DFT results

With HSE06-D3(BJ)//r2SCAN+rVV10 with a ωB97M-V cluster correction, we obtain for the etch step (*N)2(*NH)SiCl + HCl(g) + H2O(g) → (*N)2SiCl2···*NH2 + H2O(g) (HCl adding across the Si-N back bond (to *NH), with H2O as the proton's relay) on β-Si₃N₄(0001) (Cl: 6.0 nm⁻², NH: 6.0 nm⁻²) (lateral cell size: 1.50 nm²) (remark: not checked against measurements) an energy of co-adsorption of both molecules prior to reaction (exothermic negative) of -0.53 eV and a ΔE_rxn with reactants and products at infinite separation of 1.80 eV.
With rev-vdW-DF2//r2SCAN+rVV10, we obtain for the etch step (*O)3Si(OH) + HF(g) + HF(g) → (*O)2SiF(OH) + *OH + HF(g) (HF breaking the Si-O back bond, with a second HF as the proton's relay) on amorphous SiO₂ (4.1 OH/nm²) (Si site with initial Si–O bond lengths of 1.59, 1.61, 1.64 and 1.65 Å, cell area 1.45 nm²) (remark: not checked against measurements; one patch of a glass that a learned potential made; one site of one small amorphous model; the surface is metastable, as it has a lower form) an E_ads of both molecules together before reaction (negative if bound) of -1.37 eV.
With rev-vdW-DF2//r2SCAN+rVV10, we obtain for the etch step (*Ge)GeBr3 + HF(g) + H2O(g) → *GeH + GeBr3F(g) + H2O(g) (HF breaking the last Ge-Ge back bond, with H2O as the proton's relay) on Ge(111), with one H on each top Ge atom (1.25 nm² cell) (remark: not checked against measurements) an energy of co-adsorption of both molecules prior to reaction (exothermic negative) of -0.84 eV, a ΔE_rxn with reactants and products at infinite separation of 0.66 eV, a final-state energy relative to the separated reactants (products still adsorbed) of 0.15 eV and a desorption energy E_des of both gas-phase products of 0.51 eV.